{"formula": "1L-Bi2Se3/1L-WS2", "xc": "r2SCAN+rVV10 with HSE06 band edges", "CBO (Bi2Se3 relative to WS2) [eV]": -1.657}
{"formula": "CaAuGa", "sg": "Imm2", "xc": "r2SCAN meta-GGA", "zz component of the Au electric-field-gradient tensor in its principal axis system [×10²¹ V/m²]": 29.1, "EFG asymmetry (Au)": 0.23, "modulus of the gold nuclear quadrupole coupling e²Qq/h [MHz]": 384, "highest nuclear quadrupole resonance frequency of gold [MHz]": 194}
{"formula": "BN(110) [F-43m]/Bi2S3(100) [Pnma] heterojunction", "xc": "r2SCAN+rVV10 with HSE06 band edges", "CBO (BN relative to Bi2S3) [eV]": 3.18}
{"formula": "V2PuHgO8", "sg": "C2/m, monoclinic", "xc": "r2SCAN+U", "zz component of the Hg electric-field-gradient tensor in its principal axis system [×10²¹ V/m²]": -53.9, "EFG asymmetry (Hg)": 0.25, "modulus of the mercury nuclear quadrupole coupling e²Qq/h [MHz]": 505, "highest nuclear quadrupole resonance frequency of mercury [MHz]": 255}
{"formula": "PtIrRuTa", "sg": "Pmmm, orthorhombic", "xc": "r2SCAN meta-GGA", "zz component of the Pt electric-field-gradient tensor in its principal axis system [×10²¹ V/m²]": 2.52, "EFG asymmetry (Pt)": 0.41}
{"formula": "Fr4HgP2", "sg": "R-3m", "xc": "r2SCAN+rVV10", "zz component of the Hg electric-field-gradient tensor in its principal axis system [×10²¹ V/m²]": -77.5, "EFG asymmetry (Hg)": 0.00, "modulus of the mercury nuclear quadrupole coupling e²Qq/h [MHz]": 725, "highest nuclear quadrupole resonance frequency of mercury [MHz]": 362}
{"formula": "Al5GaSrBa4", "sg": "P-6m2, hexagonal", "xc": "r2SCAN meta-GGA", "zz component of the Sr electric-field-gradient tensor in its principal axis system [×10²¹ V/m²]": -2.47, "EFG asymmetry (Sr)": 0.02, "modulus of the strontium nuclear quadrupole coupling e²Qq/h [MHz]": 18.2, "highest nuclear quadrupole resonance frequency of strontium [MHz]": 3.03, "zz component of the Ga electric-field-gradient tensor in its principal axis system [×10²¹ V/m²]": 6.11, "EFG asymmetry (Ga)": 0.01}
{"formula": "Ba4NaSb3O12", "sg": "Im-3m, cubic", "case": "Mn substitutional on Sb, under the most favorable growth conditions for the defect", "xc": "r2SCAN with HSE06 band edges", "midgap formation energy [eV]": 1.45}
{"formula": "RhCr4CuSe8", "sg": "F-43m, cubic", "xc": "r2SCAN meta-GGA", "magnetization M [μB/atom]": 0.70}
{"formula": "Pd14CuAl", "sg": "Amm2", "xc": "r2SCAN + SOC", "magnetic anisotropy constant K [MJ/m³]": 0.18}
{"formula": "Cu3Ir3S8", "sg": "R-3m", "xc": "r2SCAN meta-GGA", "zz component of the Ir electric-field-gradient tensor in its principal axis system [×10²¹ V/m²]": -13.4, "EFG asymmetry (Ir)": 0.19, "modulus of the iridium nuclear quadrupole coupling e²Qq/h [MHz]": 264, "highest nuclear quadrupole resonance frequency of iridium [MHz]": 133}
{"formula": "CoCu2K3F9", "sg": "P4/mmm, tetragonal", "xc": "HSE06 hybrid DFT", "magnitude of the largest Co magnetic moment within atomic spheres [Bohr magnetons]": 2.64, "magnitude of the largest Cu magnetic moment within atomic spheres [Bohr magnetons]": 0.86}